Computed values

- gaseous TePhCl⁻, doublet, anion of: chloro(phenyl)tellurium: ωB97X-D3(BJ) Hirshfeld charge on the Te atom -0.13 e, Hirshfeld charge on the phenyl ligand -0.32 e, Hirshfeld charge on the Cl atom -0.55 e, Hirshfeld spin population on the Te atom 0.69, Hirshfeld spin population on the phenyl ligand 0.05, Hirshfeld spin population on the Cl atom 0.26
- gaseous TeH(hmds)⁺, doublet, cation of: (bis(trimethylsilyl)amido)hydridotellurium: ωB97X-D3(BJ) Hirshfeld charge on the Te atom 0.57 e, Hirshfeld charge on the lone H on the central Te 0.05 e, Hirshfeld charge on the bis(trimethylsilyl)amido ligand 0.39 e, Hirshfeld spin population on the Te atom 0.57, Hirshfeld spin population on the lone H on the central Te 0.01, Hirshfeld spin population on the bis(trimethylsilyl)amido ligand 0.42